First-principles data

r²SCAN+rVV10 gives In$_{2}$ZrSe$_{3}$ (indium zirconium selenide) (space group P2$_{1}$/m) a ρ of 5.68 g/cm3, a formation energy with respect to competing phases of 38 meV per atom and a cohesive energy of 4.18 eV/atom. r2SCAN gives the Nd-Y compound Nd$_{2}$Y (space group R-3m) a ρ of 5.90 g/cm3, a formation energy with respect to competing phases of 16 meV per atom and an electronic density of states at the Fermi level N(E$_{F}$) of 1.10 per eV per atom. r2SCAN predicts that CsTbCdSe$_{3}$ (cesium terbium cadmium selenide) (space group Cmcm) has a ρ of 5.51 g/cm3 and a formation energy with respect to competing phases of -8 meV per atom. Experiment gives it a density of 5.682 g/cm³ (orthorhombic, 153 K, X-ray density). r2SCAN predicts that Heusler ScNi2Sn (space group Fm-3m) has a ρ of 7.79 g/cm3, a formation energy with respect to competing phases of 8 meV per atom, a cohesive energy of 4.65 eV/atom and an electronic density of states at the Fermi level N(E$_{F}$) of 0.57 per eV per atom. r2SCAN predicts that SrLaMnSbO$_{6}$ (space group Pc) has a ρ of 6.28 g/cm3, a formation energy with respect to competing phases of 33 meV per atom and a cohesive energy of 5.48 eV/atom. rev-vdW-DF2 predicts that PdTeBrCl (space group P-1) has a ρ of 5.79 g/cm3 and a formation energy with respect to competing phases of -6 meV per atom. r2SCAN gives Co$_{4}$ZnSi$_{3}$ (cobalt zinc silicide) (space group R3) a ρ of 7.29 g/cm3, a formation energy with respect to competing phases of 31 meV per atom, a cohesive energy of 4.64 eV/atom and an electronic density of states at the Fermi level N(E$_{F}$) of 0.21 per eV per atom. r2SCAN predicts that the Mn-Al compound Mn$_{3}$Al$_{5}$ (space group I4/mmm) has a ρ of 4.42 g/cm3, a formation energy with respect to competing phases of -10 meV per atom, a cohesive energy of 3.74 eV/atom and an electronic density of states at the Fermi level N(E$_{F}$) of 0.29 per eV per atom. r2SCAN predicts that BaY2PtO5 (space group P4/mbm) has a ρ of 7.77 g/cm3, a formation energy with respect to competing phases of 10 meV per atom and a cohesive energy of 6.29 eV/atom. r2SCAN gives Sr$_{2}$LaNbO$_{6}$ (strontium lanthanum niobium oxide) (space group P2$_{1}$/c) a ρ of 5.55 g/cm3, a formation energy with respect to competing phases of 16 meV per atom and a cohesive energy of 6.39 eV/atom. r2SCAN gives LiMnHfSe$_{4}$ (lithium manganese hafnium selenide) (space group Imma) a ρ of 5.68 g/cm3, a formation energy with respect to competing phases of 33 meV per atom and a cohesive energy of 4.27 eV/atom. r2SCAN gives GaSiO$_{3}$ (space group C2/c) a ρ of 3.22 g/cm3, a formation energy with respect to competing phases of 61 meV per atom and a cohesive energy of 5.67 eV/atom. r2SCAN gives GePo$_{2}$O$_{6}$ (space group P2$_{1}$/c) a ρ of 7.48 g/cm3, a formation energy with respect to competing phases of 54 meV per atom and a cohesive energy of 4.05 eV/atom. vdW-DF-cx predicts that rutile-type ruthenium dioxide has a ρ of 7.11 g/cm3, a formation energy with respect to competing phases of -195 meV per atom and an electronic density of states at the Fermi level N(E$_{F}$) of 0.57 per eV per atom. Measurements on it find a density of 6.97 g/cm³ (rutile). r²SCAN+rVV10 predicts that Nb$_{2}$O$_{2}$(Se$_{2}$O$_{5}$)(SeO$_{3}$)$_{2}$ (space group Pc) has a ρ of 4.40 g/cm3, a formation energy with respect to competing phases of -14 meV per atom and a cohesive energy of 4.80 eV/atom. r2SCAN gives the Sc-Zr compound ScZr$_{3}$ (space group P6$_{3}$/mmc) a ρ of 5.61 g/cm3, a formation energy with respect to competing phases of 7 meV per atom, a cohesive energy of 5.28 eV/atom and an electronic density of states at the Fermi level N(E$_{F}$) of 0.70 per eV per atom. r²SCAN+rVV10 predicts that Ba$_{9}$Bi$_{4}$H (barium bismuth hydride) (space group I4/m) has a ρ of 6.04 g/cm3, a formation energy with respect to competing phases of 59 meV per atom, a cohesive energy of 3.23 eV/atom and an electronic density of states at the Fermi level N(E$_{F}$) of 0.09 per eV per atom. rev-vdW-DF2 predicts that GaSiTe (space group R-3m) has a ρ of 4.63 g/cm3 and a formation energy with respect to competing phases of 33 meV per atom. r2SCAN gives LiNd2S3 (space group C2/m) a ρ of 4.76 g/cm3, a formation energy with respect to competing phases of 28 meV per atom and an electronic density of states at the Fermi level N(E$_{F}$) of 0.33 per eV per atom. r2SCAN gives SiSe (space group P21/c) a ρ of 3.46 g/cm3, a formation energy with respect to competing phases of 53 meV per atom and a cohesive energy of 3.94 eV/atom. r2SCAN predicts that Pr4N3Br (space group P63/mmc) has a ρ of 7.07 g/cm3, a formation energy with respect to competing phases of 9 meV per atom and an electronic density of states at the Fermi level N(E$_{F}$) of 0.58 per eV per atom. r2SCAN predicts that La$_{2}$Pt$_{2}$O$_{7}$ (lanthanum platinum oxide) (space group Fd-3m) has a ρ of 8.85 g/cm3 and a cohesive energy of 5.66 eV/atom. r²SCAN+rVV10 gives Ca$_{4}$Fe$_{9}$O$_{17}$ (calcium iron oxide) (space group C2) a ρ of 4.49 g/cm3, a formation energy with respect to competing phases of 17 meV per atom, a cohesive energy of 5.53 eV/atom and an electronic density of states at the Fermi level N(E$_{F}$) of 0.18 per eV per atom. r2SCAN gives SmFe₂Ge₂ (space group #139) a ρ of 7.88 g/cm3, a formation energy with respect to competing phases of -12 meV per atom and an electronic density of states at the Fermi level N(E$_{F}$) of 0.36 per eV per atom.